Within r²SCAN, titanium on the zirconium site in ZrNb2CN2 in C2/m, #12 (1 in 5) is found to have an a of 5.499 Å, a lattice constant b of 9.478 Å, a c of 3.182 Å, an avg. dopant–NN distance (6 neighbors) of 2.198 Å and a change in average atomic volume of -1.472 %. Within r²SCAN+rVV10, arsenic on the tellurium site (site 3 of 4) in W3MoSe4Te4 in Pm, #6 (1 in 8) is found to have an a of 6.108 Å, a lattice constant b of 3.392 Å, a c of 13.68 Å, an avg. dopant–NN distance (3 neighbors) of 2.607 Å and a change in average atomic volume of -3.891 %. Sn2SSe in R-3m was studied in PBEsol, where its a equals 4.131 Å, its c equals 20.17 Å, its calculated density equals 5.824 g/cm^3, its mean nearest-neighbor separation equals 2.898 Å and its shortest interatomic distance equals 2.877 Å. A sheet of GeSb2Te4 was studied in PBEsol, where its a equals 4.190 Å and its distance between the outermost atomic planes equals 10.92 Å.